Calculated properties

| crystal | space group | case | functional | result |
|---|---|---|---|---|
| Ta2Nb4InSb | Pmmm, no. 47 | - | DFT-r2SCAN | theoretical electronic band gap 0.00 eV |
| ZnMn2TaON3 | Cm, no. 8 | temperature: 300 | DFT-HSE06 | relative contribution of four-phonon processes to the scattering of heat-carrying modes at 300 K, from the Boltzmann transport equation with HSE06 10.4 %; thermal-conductivity-weighted median phonon mean free path at 300 K from HSE06 BTE calculations 67.3 nm |
| normal spinel Mg2SnO4 | Fd-3m, no. 227 | temperature: 300 | DFT-r2SCAN | c-axis phonon thermal conductivity κ_ph at T = 300 K (Boltzmann transport equation, r²SCAN meta-GGA) 27.66 W/mK; r2SCAN isotope effect P = (κ_pure − κ_nat)/κ_nat on the lattice thermal conductivity at 300 K 4.8 % |
| Lu2Mo4O15 | P21/c, no. 14 | - | DFT-r2SCAN | maximum directional lattice thermal conductivity at 300 K from the Boltzmann transport equation with r2SCAN 1.37 W/mK |
| Ag2InGaO4 | P-3m1, no. 164 | - | DFT-r2SCAN | r2SCAN phonon thermal conductivity in the a direction at 300 K from Boltzmann transport theory 11.43 W/mK; component of the lattice thermal conductivity tensor along b at 300 K (DFT-r2SCAN, BTE) 11.43 W/mK; c-axis phonon thermal conductivity κ_ph at T = 300 K (Boltzmann transport equation, r²SCAN meta-GGA) 17.82 W/mK; Λ at κ_cum/κ_L = 0.5 (r2SCAN phonon BTE, 300 K) 50.0 nm; average LTC at 300 K excluding isotope scattering, from r2SCAN Boltzmann transport calculations 13.66 W/mK; τ_4ph⁻¹/τ_tot⁻¹ for heat-carrying modes (r2SCAN-BTE, T = 300 K) 12.7 % |
| Mg6P3N | Ia-3, no. 206 | - | DFT-r2SCAN | G 41 GPa; elastic modulus (E) 102 GPa |
| La2Zn6Ge3 | P-62m, no. 189 | - | DFT-r2SCAN | crystal density 6.99 g/cc; E_coh per atom 3.09 eV/atom; D(E_F) 0.098 per eV per atom |
| Sr2TiTaO6(211) slab | I4/m, no. 87 | - | r2SCAN+D3 | surface energy σ 1.70 J/m^2 |
| NF3·HF | Cm | no spin | r2SCAN+rVV10 | theoretical minimum direct energy gap 7.07 eV |
| HgAu2SnS4 | C2/m, no. 12 | - | DFT-r2SCAN | cell volume per atom 24.3 Å3/atom |
| CoSc2RhTe2(112) slab | P-4m2, no. 115 | no spin | DFT-r2SCAN | surface energy σ 1.15 J/m^2 |
| MgHf2N3 | Cmmm, no. 65 | - | DFT-r2SCAN | G 186 GPa; elastic modulus (E) 446 GPa |